Simulation summary

Crystal  Space group  Theory  Result
tetragonal Ag2Au9Sb  P4/mmm, #123  DFT (r2SCAN)  electrons per atom (filled shells, Sb 5p) 3.5; band centre from the Fermi level (filled shells, Sb 5p) -4.18 eV
orthorhombic HfNiB4  Pbam, #55  DFT (r2SCAN)  electrons per atom (filled shells, Hf 5d) 2.9; band centre from the Fermi level (filled shells, Hf 5d) -4.59 eV; electrons per atom (filled shells, Ni 3d) 8.7; band centre from the Fermi level (filled shells, Ni 3d) -3.08 eV; electrons per atom (filled shells, B 2p) 2.6; band centre from the Fermi level (filled shells, B 2p) -5.63 eV
rhombohedral Li4Sc3US8  R-3m, #166  DFT (r2SCAN)  electrons per atom (filled shells, Sc 3d) 1.6; electrons per atom (filled shells, U 6d) 2.4; electrons per atom (filled shells, U 5f) 3.0; band centre from the Fermi level (filled shells, U 5f) -0.98 eV; electrons per atom (filled shells, S 3p) 4.9; band centre from the Fermi level (filled shells, S 3p) -4.09 eV
orthorhombic La2Au3Al  Pmm2, #25  DFT (r2SCAN)  electrons per atom (filled shells, Al 3p) 2.3; band centre from the Fermi level (filled shells, Al 3p) -2.29 eV
C7H5Br2NO  P212121  r2SCAN+rVV10  electrons per atom (filled shells, C 2p) 2.6; band centre from the valence band top (filled shells, C 2p) -4.75 eV; electrons per atom (filled shells, H 1s) 0.7; band centre from the valence band top (filled shells, H 1s) -5.97 eV; electrons per atom (filled shells, O 2p) 4.7; band centre from the valence band top (filled shells, O 2p) -2.92 eV
Ba4PtGa4  P42/nmc  DFT (r2SCAN)  electrons per atom (filled shells, Ga 4p) 2.6; band centre from the Fermi level (filled shells, Ga 4p) -1.94 eV
tetragonal La2CoRuGe2  P-4m2, #115  DFT (r2SCAN)  electrons per atom (filled shells, La 5d) 2.3; band centre from the Fermi level (filled shells, La 5d) -2.04 eV; electrons per atom (filled shells, La 4f) 0.2; band centre from the Fermi level (filled shells, La 4f) -1.77 eV; electrons per atom (filled shells, Co 3d) 7.9; band centre from the Fermi level (filled shells, Co 3d) -1.60 eV
CaIrZnIn  C2/m  DFT (r2SCAN)  electrons per atom (filled shells, Ir 5d) 8.5; band centre from the Fermi level (filled shells, Ir 5d) -2.24 eV; electrons per atom (filled shells, Zn 3d) 10; band centre from the Fermi level (filled shells, Zn 3d) -7.20 eV; electrons per atom (filled shells, In 5s) 1.3; band centre from the Fermi level (filled shells, In 5s) -5.79 eV
orthorhombic BaAgSi  Immm, #71  DFT (r2SCAN)  electrons per atom (filled shells, Ba 5p) 6.0; band centre from the Fermi level (filled shells, Ba 5p) -13.77 eV; electrons per atom (filled shells, Ag 4d) 9.8; band centre from the Fermi level (filled shells, Ag 4d) -5.12 eV; electrons per atom (filled shells, Si 3p) 3.6; band centre from the Fermi level (filled shells, Si 3p) -2.30 eV
Rh2TaAl  I4/mmm  DFT (r2SCAN)  electrons per atom (filled shells, Rh 4d) 8.3; band centre from the Fermi level (filled shells, Rh 4d) -3.67 eV; electrons per atom (filled shells, Ta 5d) 3.8; band centre from the Fermi level (filled shells, Ta 5d) -3.75 eV; electrons per atom (filled shells, Al 3p) 2.3; band centre from the Fermi level (filled shells, Al 3p) -4.17 eV
orthorhombic Sc2RhCuGa4  Amm2, #38  DFT (r2SCAN)  electrons per atom (filled shells, Sc 3d) 1.8; band centre from the Fermi level (filled shells, Sc 3d) -1.98 eV; electrons per atom (filled shells, Rh 4d) 8.4; band centre from the Fermi level (filled shells, Rh 4d) -2.73 eV; electrons per atom (filled shells, Cu 3d) 9.6; band centre from the Fermi level (filled shells, Cu 3d) -3.68 eV
rhombohedral CePuMg2Hg4  R-3m, #166  DFT (r2SCAN)  electrons per atom (filled shells, Pu 5f) 5.6; band centre from the Fermi level (filled shells, Pu 5f) -1.02 eV; electrons per atom (filled shells, Hg 5d) 9.9; band centre from the Fermi level (filled shells, Hg 5d) -7.77 eV
cubic Ru3Ge7  Im-3m, #229  DFT (r2SCAN)  electrons per atom (filled shells, Ru 4d) 7.5; band centre from the Fermi level (filled shells, Ru 4d) -2.41 eV; electrons per atom (filled shells, Ge 4s) 1.4; band centre from the Fermi level (filled shells, Ge 4s) -8.19 eV; electrons per atom (filled shells, Ge 4p) 2.4; band centre from the Fermi level (filled shells, Ge 4p) -3.40 eV
LaYIn2  P4/mmm  DFT (r2SCAN)  electrons per atom (filled shells, La 5d) 2.3; band centre from the Fermi level (filled shells, La 5d) -1.93 eV; electrons per atom (filled shells, La 4f) 0.1; band centre from the Fermi level (filled shells, La 4f) -1.21 eV; electrons per atom (filled shells, Y 4d) 2.0; band centre from the Fermi level (filled shells, Y 4d) -1.84 eV
tetragonal Ti10AlSb5  I422, #97  DFT (r2SCAN)  electrons per atom (filled shells, Ti 3d) 3.1; band centre from the Fermi level (filled shells, Ti 3d) -1.49 eV; electrons per atom (filled shells, Al 3p) 2.6; electrons per atom (filled shells, Sb 5s) 1.5; band centre from the Fermi level (filled shells, Sb 5s) -10.59 eV; electrons per atom (filled shells, Sb 5p) 3.8
rhombohedral Ca3SnBr8  R-3m, #166  r2SCAN+rVV10  electrons per atom (filled shells, Sn 5s) 2.0; band centre from the valence band top (filled shells, Sn 5s) -4.87 eV; electrons per atom (filled shells, Sn 5p) 1.5; electrons per atom (filled shells, Br 4p) 5.6; band centre from the valence band top (filled shells, Br 4p) -2.32 eV
orthorhombic Y6CoIn2  Imm2, #44  DFT (r2SCAN)  electrons per atom (filled shells, In 5p) 2.6; band centre from the Fermi level (filled shells, In 5p) -1.58 eV
monoclinic C17H13N  C2/c, #15  r2SCAN+rVV10  electrons per atom (filled shells, C 2p) 2.9; band centre from the valence band top (filled shells, C 2p) -4.51 eV; electrons per atom (filled shells, H 1s) 0.7; band centre from the valence band top (filled shells, H 1s) -5.59 eV; electrons per atom (filled shells, N 2p) 3.6; band centre from the valence band top (filled shells, N 2p) -3.21 eV
monoclinic Ba8In8O19  Cm, #8  DFT (r2SCAN)  electrons per atom (filled shells, O 2p) 5.1; band centre from the valence band top (filled shells, O 2p) -1.88 eV
monoclinic La8RhPt2  C2/m, #12  DFT (r2SCAN)  electrons per atom (filled shells, Pt 5d) 8.8; band centre from the Fermi level (filled shells, Pt 5d) -3.60 eV
Cs3AcPu2Se6  C2/m  r2SCAN+rVV10  electrons per atom (filled shells, Pu 5f) 5.3; band centre from the valence band top (filled shells, Pu 5f) -0.60 eV; electrons per atom (filled shells, Se 4p) 4.8; band centre from the valence band top (filled shells, Se 4p) -2.15 eV
B2 LaZn  -  DFT (r2SCAN)  electrons per atom (filled shells, La 5d) 2.7; band centre from the Fermi level (filled shells, La 5d) -1.57 eV; electrons per atom (filled shells, La 4f) 0.2; band centre from the Fermi level (filled shells, La 4f) -0.96 eV; electrons per atom (filled shells, Zn 3d) 9.9; band centre from the Fermi level (filled shells, Zn 3d) -7.19 eV
triclinic Hf15SiO32  P1, #1  DFT (r2SCAN)  electrons per atom (filled shells, Hf 5d) 1.6; band centre from the valence band top (filled shells, Hf 5d) -3.52 eV; electrons per atom (filled shells, Si 3p) 0.8; band centre from the valence band top (filled shells, Si 3p) -4.69 eV; electrons per atom (filled shells, O 2p) 5.0; band centre from the valence band top (filled shells, O 2p) -2.54 eV
orthorhombic Hf6Fe5Co  Immm, #71  DFT (r2SCAN)  electrons per atom (filled shells, Hf 5d) 3.2; band centre from the Fermi level (filled shells, Hf 5d) -2.38 eV; electrons per atom (filled shells, Fe 3d) 6.9; band centre from the Fermi level (filled shells, Fe 3d) -1.60 eV; electrons per atom (filled shells, Co 3d) 7.8; band centre from the Fermi level (filled shells, Co 3d) -2.31 eV
tetragonal Fr2YbCl4  I4/mmm, #139  r2SCAN+rVV10  electrons per atom (filled shells, Yb 5d) 1.0; band centre from the valence band top (filled shells, Yb 5d) -6.41 eV; electrons per atom (filled shells, Yb 4f) 13.9; band centre from the valence band top (filled shells, Yb 4f) -0.08 eV; electrons per atom (filled shells, Cl 3p) 5.6; band centre from the valence band top (filled shells, Cl 3p) -5.80 eV
monoclinic FeNi2  Cm, #8  DFT (r2SCAN)  electrons per atom (filled shells, Fe 3d) 6.7; band centre from the Fermi level (filled shells, Fe 3d) -3.13 eV; electrons per atom (filled shells, Ni 3d) 8.8; band centre from the Fermi level (filled shells, Ni 3d) -2.36 eV
tetragonal FeRh2Cu  P4/mmm, #123  DFT (r2SCAN)  electrons per atom (filled shells, Fe 3d) 6.4; band centre from the Fermi level (filled shells, Fe 3d) -3.57 eV; electrons per atom (filled shells, Rh 4d) 8.4; band centre from the Fermi level (filled shells, Rh 4d) -2.52 eV; electrons per atom (filled shells, Cu 3d) 9.7; band centre from the Fermi level (filled shells, Cu 3d) -2.43 eV
Pd6CuZn3  P21/m  DFT (r2SCAN)  electrons per atom (filled shells, Pd 4d) 9.5; band centre from the Fermi level (filled shells, Pd 4d) -2.79 eV; electrons per atom (filled shells, Cu 3d) 9.8; band centre from the Fermi level (filled shells, Cu 3d) -2.02 eV; electrons per atom (filled shells, Zn 3d) 10; band centre from the Fermi level (filled shells, Zn 3d) -7.21 eV
Zn2MnTeO6  C2/c  r2SCAN+U  electrons per atom (filled shells, Te 5p) 1.2; band centre from the valence band top (filled shells, Te 5p) -6.97 eV; electrons per atom (filled shells, O 2p) 5.2; band centre from the valence band top (filled shells, O 2p) -4.10 eV
monoclinic YCuGa  C2/m, #12  DFT (r2SCAN)  electrons per atom (filled shells, Y 4d) 2.1; band centre from the Fermi level (filled shells, Y 4d) -2.21 eV; electrons per atom (filled shells, Cu 3d) 9.7; band centre from the Fermi level (filled shells, Cu 3d) -3.15 eV; electrons per atom (filled shells, Ga 4s) 1.2; band centre from the Fermi level (filled shells, Ga 4s) -6.55 eV
monoclinic CsFe2PdCl8  C2/m, #12  r2SCAN+U+rVV10  electrons per atom (filled shells, Cl 3p) 5.5; band centre from the valence band top (filled shells, Cl 3p) -3.27 eV
orthorhombic La2Al3Si4  Cmce, #64  DFT (r2SCAN)  electrons per atom (filled shells, La 5d) 2.3; band centre from the Fermi level (filled shells, La 5d) -3.34 eV; electrons per atom (filled shells, La 4f) 0.2; band centre from the Fermi level (filled shells, La 4f) -1.84 eV; electrons per atom (filled shells, Al 3p) 1.9; band centre from the Fermi level (filled shells, Al 3p) -4.66 eV